Computed values

ScSbO4 [Cmmm] by r2SCAN => directionally averaged hole effective mass (harmonic mean) 1.688 m₀